Calculated properties

Within MACE-MPA-0 (machine-learned potential), ZnCo6GeC2 (P4/mmm, No. 123) is found to have a G_VRH of 81.41 GPa, a Hill-averaged Young's modulus of 216.2 GPa, a single-crystal elastic constant C11 of 388.1 GPa, a single-crystal elastic constant C12 of 120.2 GPa, a single-crystal elastic constant C13 of 128.0 GPa and a single-crystal elastic constant C33 of 358.8 GPa.